DFT results

WCo2Ni [#123]
functional: DFT-PBEsol
θ_D from the mean sound velocity: 496.7 K

RbCdBiBr3Cl3 [#1]
functional: DFT-r2SCAN
θ_D from the mean sound velocity: 113.6 K

Zr2CN4 [#164]
functional: DFT (LDA)
θ_D from the mean sound velocity: 368.5 K

Ba2PbSrO4 [#65]
functional: DFT-PBEsol
θ_D from the mean sound velocity: 307.2 K

calcium molybdenum oxide [#63]
functional: DFT-PBEsol
θ_D from the mean sound velocity: 317.6 K
experimental value: CaMoO4 (I41/a): Debye temperature 432.8 K (298 K, from elastic constants, Hill average from single-crystal elastic constants, ultrasonic pulse)

LiCdP [#186]
functional: DFT-PBEsol
θ_D from the mean sound velocity: 329.3 K

CaPbTe2 [#123]
functional: DFT-PBEsol
θ_D from the mean sound velocity: 201.7 K

AlB4As5 [#160]
functional: DFT-PBEsol
θ_D from the mean sound velocity: 517.9 K

MgGa2SnN4 [#121]
functional: DFT-PBEsol
θ_D from the mean sound velocity: 533.7 K

CdIn2Se2Te2 [C2]
functional: PET-MAD-S 1.6 (machine-learned potential)
θ_D from the mean sound velocity: 166.7 K

Rb2InBiI6 [#146]
functional: DFT-r2SCAN
θ_D from the mean sound velocity: 91.19 K

ordered AgAlS0.5Se1.5 [#5]
functional: PET-OMAD-S (machine-learned potential)
θ_D from the mean sound velocity: 221.0 K

MgYSn2 [#123]
functional: DFT-HSE06
θ_D from the mean sound velocity: 228.0 K

Ru3As7P5 [#1]
functional: CAM-B3LYP
θ_D from the mean sound velocity: 512.7 K

Al2Co [#123]
functional: PET-OMat-S (machine-learned potential)
θ_D from the mean sound velocity: 577.1 K

In3GaNAs3 [#156]
functional: DFT-PBEsol
θ_D from the mean sound velocity: 254.2 K

SrMg2PAs [#156]
functional: DFT-HSE06
θ_D from the mean sound velocity: 400.4 K

SnPAsO6 [#149]
functional: DFT-PBEsol
θ_D from the mean sound velocity: 517.7 K

Lu2Al2GaN5 [R-3m]
functional: DFT-HSE06
θ_D from the mean sound velocity: 555.4 K

RbTlSn2Cl6 [#146]
functional: DFT-HSE06
θ_D from the mean sound velocity: 80.62 K

NiCuAl [#38]
functional: DFT-PBEsol
θ_D from the mean sound velocity: 437.3 K

LiScTe2 [#164]
functional: GAM
θ_D from the mean sound velocity: 227.9 K

TlHPbF6 [#1]
functional: DFT-PBEsol
θ_D from the mean sound velocity: 149.5 K

RbBrCl2 [#166]
functional: vdW-DF2
θ_D from the mean sound velocity: 148.8 K

LiZnGe [#216]
functional: DFT-PBEsol
θ_D from the mean sound velocity: 134.9 K

NbPt3 [#139]
functional: DFT-PBEsol
θ_D from the mean sound velocity: 346.1 K

CsMg4P2As [#123]
functional: DFT-PBEsol
θ_D from the mean sound velocity: 284.1 K

Cs2AuH [#166]
functional: DFT-PBEsol
θ_D from the mean sound velocity: 98.27 K

VCuGa2 [P4/mmm]
functional: DFT-HSE06
θ_D from the mean sound velocity: 448.6 K

MgMoCu2 [#123]
functional: DFT-PBEsol
θ_D from the mean sound velocity: 398.4 K

Sc4Sb3Se [#65]
functional: DFT-PBEsol
θ_D from the mean sound velocity: 322.5 K

MgAg2TiS4 [I-4]
functional: DFT-PBEsol
θ_D from the mean sound velocity: 210.5 K